Simulation summary

- Fe ad-cluster of 5 atoms on W(110), lowest form found, unreacted with the surface: r2SCAN+rVV10 (remark: this method missed its lab check) E_b = [n E_adatom/slab − E_cluster/slab − (n − 1) E_slab]/n 0.21 eV, energy to remove one atom from the cluster as an isolated adatom 0.28 eV, energy per atom relative to the bulk metal 0.16 eV, cluster binding energy per atom with respect to atoms in vacuum (> 0 if bound) 4.72 eV, E_3 + E_2 − E_N (adsorbed clusters, N the total number of atoms) 0.35 eV
- a 5-atom Cu cluster on fluorinated α-Al2O3(0001), with 15.3 bridging F per nm², lowest form found, unreacted with the surface: rev-vdW-DF2 (remark: the same calculation in r2SCAN+rVV10 missed its lab check) E_b = [n E_adatom/slab − E_cluster/slab − (n − 1) E_slab]/n 1.65 eV, energy to remove one atom from the cluster as an isolated adatom 2.12 eV, energy per atom relative to the bulk metal 1.84 eV, cluster binding energy per atom with respect to atoms in vacuum (> 0 if bound) 1.76 eV, E_3 + E_2 − E_N (adsorbed clusters, N the total number of atoms) 2.43 eV
- 4-atom Al cluster on H-passivated Si(111) with one H per surface Si atom, lowest form found, unreacted with the surface: HSE06+D3(BJ)//r2SCAN+rVV10 (remark: the same calculation in r2SCAN+rVV10 missed its lab check; rests on an intact structure that is metastable against reacting with the surface; the program warned about an electronic state; the flat form may be barely stable, or a saddle; the flat form isn't level) E_b = [n E_adatom/slab − E_cluster/slab − (n − 1) E_slab]/n 0.86 eV
- Au_4 on clean monoclinic HfO₂(1̄11), lowest form found, unreacted with the surface: r2SCAN+rVV10 (remark: this method missed its lab check; the flat form isn't level) E_b = [n E_adatom/slab − E_cluster/slab − (n − 1) E_slab]/n 1.18 eV, energy to remove one atom from the cluster as an isolated adatom 2.03 eV, energy per atom relative to the bulk metal 1.15 eV, cluster binding energy per atom with respect to atoms in vacuum (> 0 if bound) 2.67 eV, E_2 + E_2 − E_N (adsorbed clusters, N the total number of atoms) 0.53 eV
- Ir6 cluster adsorbed on the bare TiN(111) surface with Ti termination, lowest form found, unreacted with the surface: RPBE (remark: the same calculation in r2SCAN+rVV10 missed its lab check; a larger cell may hold a lower, longer shape; the slab's magnetism may be an artefact) E_b = [n E_adatom/slab − E_cluster/slab − (n − 1) E_slab]/n -0.09 eV, energy to remove one atom from the cluster as an isolated adatom -0.62 eV, energy per atom relative to the bulk metal -0.61 eV, cluster binding energy per atom with respect to atoms in vacuum (> 0 if bound) 7.14 eV, E_4 + E_2 − E_N (adsorbed clusters, N the total number of atoms) -0.46 eV, E_3 + E_3 − E_N (adsorbed clusters, N the total number of atoms) -0.49 eV
- In_n (n = 2) on O-precovered Ru(0001) (¼ ML O in hcp hollows, 2×2 periodicity), lowest form found, unreacted with the surface: r2SCAN+rVV10 (remark: this method missed its lab check; the slab's magnetism may be an artefact) E_b = [n E_adatom/slab − E_cluster/slab − (n − 1) E_slab]/n 0.08 eV, energy to remove one atom from the cluster as an isolated adatom 0.16 eV, cluster binding energy per atom with respect to atoms in vacuum (> 0 if bound) 3.22 eV
- Ti3/MoS₂ monolayer, freestanding, with 1 in 16 top S atoms vacant, lowest form found, unreacted with the surface: rev-vdW-DF2 (remark: the same calculation in r2SCAN+rVV10 missed its lab check; each separated part has a vacancy of its own; the flat form isn't level) E_b = [n E_adatom/slab − E_cluster/slab − (n − 1) E_slab]/n -1.32 eV
- Bi_2 on single-layer WSe₂, lowest form found, unreacted with the surface: HSE06+D3(BJ)//r2SCAN+rVV10 (remark: the same calculation in r2SCAN+rVV10 missed its lab check) E_b = [n E_adatom/slab − E_cluster/slab − (n − 1) E_slab]/n 1.05 eV, energy to remove one atom from the cluster as an isolated adatom 2.11 eV, cluster binding energy per atom with respect to atoms in vacuum (> 0 if bound) 1.60 eV
- a 3-atom Ni cluster on θ-TaN(0001), with a full layer of NH in the places of the next N, lowest form found, unreacted with the surface: RPBE (remark: the same calculation in r2SCAN+rVV10 missed its lab check; a much lower form may have been missed; rests on an intact structure that is metastable against reacting with the surface; an idealized termination) E_b = [n E_adatom/slab − E_cluster/slab − (n − 1) E_slab]/n 0.33 eV, energy to remove one atom from the cluster as an isolated adatom 0.83 eV, energy per atom relative to the bulk metal 2.07 eV, cluster binding energy per atom with respect to atoms in vacuum (> 0 if bound) 2.06 eV
- a 2-atom Mo cluster on bare β-Si3N4(0001), lowest form found, unreacted with the surface: rev-vdW-DF2 (remark: the same calculation in r2SCAN+rVV10 missed its lab check; an atom lies within the surface; the surface is metastable, as it has a lower form) E_b = [n E_adatom/slab − E_cluster/slab − (n − 1) E_slab]/n 0.45 eV, energy to remove one atom from the cluster as an isolated adatom 0.90 eV, energy per atom relative to the bulk metal 0.61 eV, cluster binding energy per atom with respect to atoms in vacuum (> 0 if bound) 6.14 eV
- cluster of 4 Rh atoms on α-cristobalite SiO₂(101) with 4.9 surface F per nm², lowest form found, unreacted with the surface: PBEsol (remark: the same calculation in r2SCAN+rVV10 missed its lab check; an atom lies within the surface; rests on an intact structure that is metastable against reacting with the surface; a cluster changed between flat and heaped in this method; the flat form isn't level) E_b = [n E_adatom/slab − E_cluster/slab − (n − 1) E_slab]/n 1.99 eV, energy to remove one atom from the cluster as an isolated adatom 3.61 eV
- Au_5 cluster on the clean wurtzite ZnO(101̄0) surface, lowest form found, unreacted with the surface: rev-vdW-DF2 (remark: the same calculation in r2SCAN+rVV10 missed its lab check; a larger cell may hold a lower, longer shape) E_b = [n E_adatom/slab − E_cluster/slab − (n − 1) E_slab]/n 0.94 eV, energy to remove one atom from the cluster as an isolated adatom 0.75 eV, energy per atom relative to the bulk metal 0.95 eV, cluster binding energy per atom with respect to atoms in vacuum (> 0 if bound) 2.42 eV, E_3 + E_2 − E_N (adsorbed clusters, N the total number of atoms) 0.77 eV
- Ni_4/h-BN monolayer, lowest form found, unreacted with the surface: rev-vdW-DF2 (remark: the same calculation in r2SCAN+rVV10 missed its lab check) E_b = [n E_adatom/slab − E_cluster/slab − (n − 1) E_slab]/n 1.50 eV, energy to remove one atom from the cluster as an isolated adatom 2.35 eV, energy per atom relative to the bulk metal 2.24 eV, E_2 + E_2 − E_N (adsorbed clusters, N the total number of atoms) 3.19 eV
- a 3-atom Al cluster on bare β-Mo2N(001), lowest form found, unreacted with the surface: PBEsol (remark: the same calculation in r2SCAN+rVV10 missed its lab check) E_b = [n E_adatom/slab − E_cluster/slab − (n − 1) E_slab]/n 0.15 eV, energy to remove one atom from the cluster as an isolated adatom 0.45 eV, energy per atom relative to the bulk metal -0.50 eV, cluster binding energy per atom with respect to atoms in vacuum (> 0 if bound) 4.31 eV
- Rh3/Si₀.₅Ge₀.₅(100)-(2×1):H (one H per surface dimer atom), lowest form found, including any reaction with the surface: rev-vdW-DF2 (remark: the same calculation in r2SCAN+rVV10 missed its lab check; an atom lies within the surface; it reacts with the surface, and a lower structure may well be missing) E_b = [n E_adatom/slab − E_cluster/slab − (n − 1) E_slab]/n 0.19 eV, energy per atom relative to the bulk metal 0.84 eV, cluster binding energy per atom with respect to atoms in vacuum (> 0 if bound) 5.27 eV
- graphene-supported Pt_4 cluster, lowest form found, unreacted with the surface: r2SCAN+rVV10 (remark: this method missed its lab check) E_b = [n E_adatom/slab − E_cluster/slab − (n − 1) E_slab]/n 1.58 eV, energy to remove one atom from the cluster as an isolated adatom 2.26 eV, energy per atom relative to the bulk metal 2.78 eV, cluster binding energy per atom with respect to atoms in vacuum (> 0 if bound) 3.33 eV, E_2 + E_2 − E_N (adsorbed clusters, N the total number of atoms) 3.30 eV
- Pt_4 cluster on the clean AlN(101̄0) surface, lowest form found, unreacted with the surface: r2SCAN+rVV10 (remark: this method missed its lab check; a larger cell may hold a lower, longer shape) E_b = [n E_adatom/slab − E_cluster/slab − (n − 1) E_slab]/n 0.69 eV, energy to remove one atom from the cluster as an isolated adatom 1.09 eV, energy per atom relative to the bulk metal 1.19 eV, cluster binding energy per atom with respect to atoms in vacuum (> 0 if bound) 4.92 eV, E_2 + E_2 − E_N (adsorbed clusters, N the total number of atoms) 1.51 eV
- a 3-atom Pt cluster on Cu(111), lowest form found, unreacted with the surface: r2SCAN+rVV10 (remark: this method missed its lab check) E_b = [n E_adatom/slab − E_cluster/slab − (n − 1) E_slab]/n 0.47 eV, energy to remove one atom from the cluster as an isolated adatom 0.90 eV, energy per atom relative to the bulk metal 0.91 eV, cluster binding energy per atom with respect to atoms in vacuum (> 0 if bound) 5.20 eV
- Pd2 cluster adsorbed on the bare WC(0001) surface with W termination, lowest form found, unreacted with the surface: PBEsol (remark: the same calculation in r2SCAN+rVV10 missed its lab check) E_b = [n E_adatom/slab − E_cluster/slab − (n − 1) E_slab]/n 0.04 eV, energy to remove one atom from the cluster as an isolated adatom 0.09 eV, energy per atom relative to the bulk metal -0.50 eV, cluster binding energy per atom with respect to atoms in vacuum (> 0 if bound) 4.95 eV
- Mo_2 on single-layer WS₂, lowest form found, unreacted with the surface: r2SCAN+rVV10 (remark: this method missed its lab check) E_b = [n E_adatom/slab − E_cluster/slab − (n − 1) E_slab]/n 1.09 eV, energy to remove one atom from the cluster as an isolated adatom 2.19 eV, energy per atom relative to the bulk metal 4.08 eV, cluster binding energy per atom with respect to atoms in vacuum (> 0 if bound) 1.90 eV
- Rh_3 cluster on the clean TiC(100) surface, lowest form found, unreacted with the surface: r2SCAN+rVV10 (remark: this method missed its lab check; rests on an intact structure that is metastable against reacting with the surface) E_b = [n E_adatom/slab − E_cluster/slab − (n − 1) E_slab]/n 0.48 eV, energy to remove one atom from the cluster as an isolated adatom 0.67 eV, energy per atom relative to the bulk metal 1.15 eV, cluster binding energy per atom with respect to atoms in vacuum (> 0 if bound) 4.64 eV
- Sn_4 supported on bare W₂N(001) with the tetragonal β-Mo₂N structure, lowest form found, unreacted with the surface: r2SCAN+rVV10 (remark: this method missed its lab check; the slab's magnetism may be an artefact; the surface is metastable, as it has a lower form) E_b = [n E_adatom/slab − E_cluster/slab − (n − 1) E_slab]/n -0.31 eV, cluster binding energy per atom with respect to atoms in vacuum (> 0 if bound) 4.63 eV, E_2 + E_2 − E_N (adsorbed clusters, N the total number of atoms) 0.87 eV
- W_6 cluster on the clean TaC(100) surface, lowest form found, unreacted with the surface: RPBE (remark: the same calculation in r2SCAN+rVV10 missed its lab check; a larger cell may hold a lower, longer shape) E_b = [n E_adatom/slab − E_cluster/slab − (n − 1) E_slab]/n 2.05 eV, energy to remove one atom from the cluster as an isolated adatom 2.02 eV, energy per atom relative to the bulk metal 1.74 eV, cluster binding energy per atom with respect to atoms in vacuum (> 0 if bound) 5.92 eV, E_4 + E_2 − E_N (adsorbed clusters, N the total number of atoms) 2.05 eV, E_3 + E_3 − E_N (adsorbed clusters, N the total number of atoms) 3.54 eV